The (Zr_Hf + O_i) complex in hafnium oxide [#29] (q = +1, S = 1/2, approximately C1 symmetry) was studied in PBEsol on HSE06 geometries (remark: this charge is never the stable one; the electron may be partly the host's own), where its summed spin population Σρ(Hf) equals 0.00 electrons, its summed spin population Σρ(O) equals 1.00 electrons and its summed spin population Σρ(Zr) equals -0.01 electrons.
Within HSE06 on r2SCAN+rVV10 geometries, GaN (wurtzite), Mg content 25% and W content 8.33% of cation sites (no applied stress, one quasirandom Ga32Mg12W4N48 supercell, lowest-energy route found for polarity inversion of 48 f.u., path unconstrained) (remark: not checked against measurements) is found to have a polarisation switching barrier of 103.8 meV per formula unit.
The etch step (*GeH)(*Si)2SiH + H(g) → (*GeH)(*Si)SiH2 + *Si• (H• breaking the Si-Si back bond) on hydrogen-passivated Si0.5Ge0.5(100)-2×1 surface with a single H bonded to every dimer atom (at a site with one Si that starts bonded to H at 1.49, Si at 2.35, Si at 2.36 and Ge at 2.46 Å, whose 2.36 Å bond breaks, 1.22 nm² cell) was studied in r2SCAN+rVV10 (remark: this method missed its lab check on barriers; for an etchant aimed at that atom, though a free one may go elsewhere; no saddle was found; one random arrangement of the alloy; semilocal DFT tends to lower or remove radicals' barriers), where its barrier height above the first point on the reaction path equals 0.00 eV.
An O atom (bonded to 1 In and 3 Ga at 1.84 to 2.38 Å) in amorphous In-Ga mixed oxide with a molar In-to-Ga ratio of 1:2 (undefected host, quenched structure no. 8) was studied in r2SCAN with semicore states (remark: such values missed their lab check; a learned potential made the glass), where its nuclear quadrupole coupling constant C_Q of ¹⁷O equals 3.14 MHz.
A Ga atom (bonded to 5 O; 3.87 Å from the defect) at interstitial H (charge -1; as a hydroxyl; nearest metals Ga at 2.4 Å, Zn at 2.5 Å, Ga at 2.8 Å, In at 2.8 Å and Zn at 3.0 Å) in amorphous oxide with a metal composition of In:Ga:Zn = 1:4:1 was studied in r2SCAN meta-GGA (remark: such values missed their lab check; a learned potential made the glass; metals trap two of the electrons, and in HSE06 such forms are almost never as stable as charge +1), where its ⁷¹Ga C_Q equals -7.6 MHz and its quadrupolar asymmetry parameter η_Q equals 0.57.
Within optB86b-vdW on r2SCAN geometries, Nb migration by the vacancy mechanism in V2AlC [P63/mmc] (on Al's site, paired with a vacancy of Al) (remark: not checked against measurements) is found to have a solute–vacancy binding energy (positive = attractive) of -0.01 eV.
Within r2SCAN+rVV10//rev-vdW-DF2, the reaction Al(N(CH3)2)2(hfac)* → Al(N(CH3)2)(hfac)* + N(CH3)2* on Al/Cu-terminated η2-CuAl(001) (axes b < c < a) (hfac: hexafluoroacetylacetonate) (remark: this method puts whole depositions too far uphill) is found to have a ΔE_r (each adsorbed species calculated separately) of -0.16 eV.
The Br_C defect in 3C-silicon carbide [#216] (charge state +1, free-carrier scattering neglected) was studied in HSE06 (partly with r2SCAN force constants) + T-matrix and Boltzmann transport (remark: the same calculation in r2SCAN missed its lab check on dopants that give free carriers; the defect's scattering is probably a little low; may not be converged in the phonon mesh; from a small supercell, whose images affect the defect strongly), where its defect concentration at which κ_latt(300 K) is 10% below its defect-free value equals 1.6e+18 cm^-3 and its defect concentration at which κ_latt(300 K) is 50% below its defect-free value equals 4.3e+19 cm^-3.
Within r2SCAN molecular dynamics, the recoil ejection of H3O from the surface of low-cristobalite SiO2(101) with 4.9 single silanol groups per nm², then 2.5 HCl per nm² added (kick along the outward normal to the group H3O as a whole, which has no covalent bonds to the surface and whose O lies 0.99 Å below the highest atom, 1.63 nm² cell at 0 K, one trajectory after a recoil of 1.678 eV, the departing fragment being the kicked atoms with any ligands that hung on them, less any that have broken away) (remark: may be off, as the trajectory didn't conserve energy well) is found to have a retarding force on the leaving fragment at 119.89 fs of 1.46 eV/Å, a retarding force on the leaving fragment at 146.65 fs of 1.66 eV/Å, a retarding force on the leaving fragment at 179.56 fs of -2.42 eV/Å and a retarding force on the leaving fragment at 223.36 fs of 2.13 eV/Å.
Sn/Ir(111) (single adatom) was studied in transition-state theory on r2SCAN+rVV10 (remark: this method missed its lab check on barriers; only a scale, as the barrier is under 3 kT), where its surface-diffusion hop rate per path, lowest-barrier direction, 400 °C equals 1.4e+11 s⁻¹.
A Ga atom (bonded to 4 O; to 5 O without the defect; 2.31 Å from the defect) at an O vacancy holding one H (charge -1; as H on metal; the missing O was bonded to 2 In and 2 Ga; nearest metals Ga at 1.6 Å, Ga at 1.7 Å, In at 2.5 Å, In at 2.9 Å and In at 3.5 Å) in amorphous oxide with a metal composition of In:Ga:Zn = 3:2:1 was studied in HSE06 on r2SCAN geometries (remark: such values missed their lab check; a learned potential made the glass; metals trap two of the electrons, and in HSE06 such forms are almost never as stable as charge +1; includes a lasting rearrangement of the glass), where its ⁷¹Ga C_Q equals 23.4 MHz.
Within rev-vdW-DF2//r2SCAN+rVV10, the reaction GeH3Cl(g) → GeH3* + Cl* (dissociative adsorption) at two bonded surface atoms (bare Ge and bare Ge) on otherwise H-terminated Ge(110) (1.36 nm² surface cell) (remark: r2SCAN+rVV10 missed its lab check on barriers) is found to have an activation barrier relative to the adsorbed state of 0.42 eV, an apparent activation energy (TS relative to the separated reactants) of 0.04 eV, a reverse barrier height E_b,rev of 1.65 eV and an overall reaction barrier, maximum energy rise from any state to a subsequent state of 0.42 eV.
Within r2SCAN+rVV10, the band of the Si-H stretch of SiH bonded to Ge (one mode per cell) at the reacting site after the step SiH2Cl* → SiH* + HCl(g) (at two bonded surface atoms (Ge-SiH2Cl and Ge-H)) on otherwise H-terminated Si(110) (cell area 1.3 nm²) (remark: not checked against measurements; the product may have lower forms) is found to have an I_IR per cell (E ⊥ surface) of 6.7 km/mol.
Within r2SCAN with HSE06 band edges, the Ni_Al defect in luzonite Ga0.75Al0.25As [#215] (ordered compound, μ_i set to the pure elements) (remark: not checked against measurements) is found to have a midgap formation energy of 1.83 eV and a favoured charge state with the Fermi energy at the middle of the band gap of -1 e.
A surface O atom (bonded to Si, and to Mo of the adsorbate; accepting an H bond from N; level with the adsorbate-free surface's top heavy atom) beside intact adsorbed MoF6 on β-Si3N4(0001) surface with 6.0 OH and 6.0 NH groups per nm² (adsorbate coverage of 0.67 per nm²) was studied in PBEsol ΔSCF on r2SCAN+rVV10 geometries (remark: its lab check passed, but had no case like this; the surface is metastable, as it has a lower form; a bond of the surface opens), where its binding energy E_b of the oxygen 1s level with respect to the vacuum level of the surface without adsorbates (calibrated to one measured line) equals 537.17 eV.
CuZn [#221] ([111] tensile deformation with full transverse and shear relaxation) was studied in r2SCAN meta-GGA (remark: past the first instability in r2SCAN), where its ε_trans (⊥ load, ⊥ [1-10]) at ε_axial = +5% equals -1.0 %, its ε_trans (⊥ load, ⊥ [1-10]) at ε_axial = +7.5% equals -1.5 %, its ε_trans (⊥ load, ⊥ [1-10]) at ε_axial = +10% equals -2.1 %, its ε_trans (⊥ load, ⊥ [1-10]) at ε_axial = +12.5% equals -2.5 %, its ε_trans (⊥ load, ⊥ [1-10]) at ε_axial = +15% equals -3.1 % and its ε_trans (⊥ load, ⊥ [1-10]) at ε_axial = +17.5% equals -3.6 %.